| crystal | space group | case | method | remark | result |
|---|---|---|---|---|---|
| ScGe | P21/m, No. 11 | - | HSE06 hybrid DFT | - | B_0 98 GPa |
| In7GaAs5Sb3 | Pm, No. 6 | Se_As (site 4 of 5), substitution level 1/10 | r2SCAN meta-GGA | doubtful | b 4.437 angstrom; length of lattice vector c 17.68 angstrom |
| CdI2-type HfTe2 | - | - | HSE06 hybrid DFT | - | electronic DOS in a window of about ±0.4 eV centered on the Fermi energy 0.125 states/eV per atom |
| Sc5Fe | C2/m | (100) surface, 5.1 Å film | HSE06 hybrid DFT | - | work function Φ 3.3 eV |
| K4Au7Ge2 | R-3m, No. 166 | Si_Ge, substitution level 1/4 | BLYP | doubtful: it includes the strain energy of another functional's geometry | energy of substitution -0.2 eV |
| ScZr4In5 | P4/mmm, No. 123 | - | DFT (PBEsol) | - | elastic constant C33 137.0 GPa; elastic constant C44 80.53 GPa; Poisson's ratio ν_H in the Hill approximation 0.285; v_L (polycrystal) 4.609 km/s; transverse acoustic velocity v_T in polycrystalline form 2.526 km/s; Debye temperature from elastic constants 302.7 K |
| SrIn2SnO6 | R3 | neutral In vacancy (site 2 of 2), 40-atom cell, from the pure elements | TM | doubtful: it includes the strain energy of another functional's geometry | defect formation enthalpy ΔH_f 8.1 eV |
| Li14MnCuO9 | P3, No. 143 | - | PET-OMat-S (machine-learned potential) | - | Voigt–Reuss–Hill shear modulus 38.91 GPa; isotropic Young's modulus in the Voigt–Reuss–Hill (VRH) scheme 100.1 GPa; frequency of the highest optical mode at Γ in the computed cell 641.4 cm^-1; mixing energy relative to Li14Mn2O9 and Li14Cu2O9 in the P-3 structure 3.985 meV atom⁻¹; Poisson's ratio ν_H in the Hill approximation 0.286; v_L (polycrystal) 7.164 km/s |